First-principles data

r2SCAN meta-GGA run on phenacite-type Ge₃N₄ finished: ⟨ε_∞⟩ = 4.806
GGA-PBEsol run on PbSb2O6-type CaO₆Sb₂ finished: ⟨ε_∞⟩ = 3.700, long-wavelength index of refraction (isotropic average) = 1.923, signed birefringence (n_ε − n_ω) = -0.216
GGA-PBE run on wurtzite AlN [P63mc] finished: ⟨ε_∞⟩ = 4.522, long-wavelength index of refraction (isotropic average) = 2.127, signed birefringence (n_ε − n_ω) = 0.051 [experiment: electronic permittivity = 4.6, refractive index = 2.15 (wurtzite, 300 K, infrared)]
GGA-PBEsol run on wurtzite CdTe [P63mc] (remark: doubtful) finished: ⟨ε_∞⟩ = 8.665, long-wavelength index of refraction (isotropic average) = 2.944 [experiment: CdTe (F-43m): electronic permittivity = 7.13, refractive index = 2.67 (at 2000 nm)]
DFT-LDA run on CsAu [Pm-3m], -1.5% uniaxial strain along [111] (remark: doubtful) finished: ⟨ε_∞⟩ = 7.262, long-wavelength index of refraction (isotropic average) = 2.695
GGA-PBE run on CdS₂Zn [P-4m2], biaxially strained by +1% in the (110) plane (remark: doubtful) finished: ⟨ε_∞⟩ = 6.190, long-wavelength index of refraction (isotropic average) = 2.488
GGA-PBE run on BiKTe₂ [R-3m], biaxially strained by +0.8% in the (0001) plane (remark: doubtful) finished: ⟨ε_∞⟩ = 11.44, long-wavelength index of refraction (isotropic average) = 3.383
DFT-LDA run on Sr2HfSiO6 [Fm-3m] finished: ⟨ε_∞⟩ = 4.265, long-wavelength index of refraction (isotropic average) = 2.065, signed birefringence (n_ε − n_ω) = 0.000
GGA-PBEsol run on rock-salt ClTl [Fm-3m] finished: ⟨ε_∞⟩ = 4.687, long-wavelength index of refraction (isotropic average) = 2.165, signed birefringence (n_ε − n_ω) = 0.000 [experiment: ClTl (CsCl type, Pm-3m): electronic permittivity = 5.1 (infrared reflectivity oscillator fit); ClTl (Pm-3m): refractive index = 2.25 (printed as n_e)]
GGA-PBEsol run on BeZnSeTe [R3m] (remark: doubtful) finished: ⟨ε_∞⟩ = 7.657, long-wavelength index of refraction (isotropic average) = 2.767
PBE+D3(BJ) run on zinc-blende GaN [F-43m] finished: ⟨ε_∞⟩ = 6.062, long-wavelength index of refraction (isotropic average) = 2.462, signed birefringence (n_ε − n_ω) = 0.000 [experiment: electronic permittivity = 5.35 (zinc blende, single crystal, 300 K), refractive index = 2.3 (zinc blende, infrared)]
GGA-PBEsol run on CsF₂K [P4/mmm] finished: ⟨ε_∞⟩ = 2.228, long-wavelength index of refraction (isotropic average) = 1.493, signed birefringence (n_ε − n_ω) = -0.003, lowest optical-branch frequency at the BZ center (negative for an imaginary mode) = 11.41 cm-1
GGA-PBEsol run on MgO₄Zn₃ [P3m1], biaxially strained by -1% in the (0001) plane (remark: doubtful) finished: ⟨ε_∞⟩ = 4.475
GGA-PBEsol run on B2 BrRb finished: ⟨ε_∞⟩ = 3.002, long-wavelength index of refraction (isotropic average) = 1.733, signed birefringence (n_ε − n_ω) = 0.000 [experiment: BrRb (Fm-3m): electronic permittivity = 2.33, refractive index = 1.525 (at 10000 nm)]
GGA-PBEsol run on Al3PAsSb [Cm], +1.5% biaxial strain in the (001) plane (remark: doubtful) finished: ⟨ε_∞⟩ = 10.31
GGA-PBE run on O₃SrTi [P4mm], at 1.5 GPa finished: ⟨ε_∞⟩ = 6.177, long-wavelength index of refraction (isotropic average) = 2.485, signed birefringence (n_ε − n_ω) = -0.008 [experiment: O3SrTi (Pm-3m) at ambient pressure: refractive index = 2.49 (average index); O3SrTi (perovskite, Pm-3m) at ambient pressure: electronic permittivity = 5.2; O3SrTi (phase not stated) at ambient pressure: size of the birefringence = 0.0024 (single crystal, fully 18O-substituted, approximate low-temperature maximum, under 1.40 kV/cm along [110], rotating analyzer)]